Calculated properties

compound	system	method	remark	result
HCO on Mo(110) with 5.3 preadsorbed Br atoms per nm²	1.12 nm² surface supercell	rev-vdW-DF2	the layer rearranges into a higher form than its reference, and a lower one may exist	q_ads (Bader) -1.19 e; ΔΦ_ads -0.06 eV; largest harmonic frequency of the adsorbed species 2942 cm-1
Ru(10-11) slab with adsorbed atomic Al	-	rev-vdW-DF2	-	q_ads (Bader) 1.17 e; adsorption-induced work function change at a coverage of one adsorbate per 0.93 nm² -0.29 eV; largest harmonic frequency of the adsorbed species 283 cm-1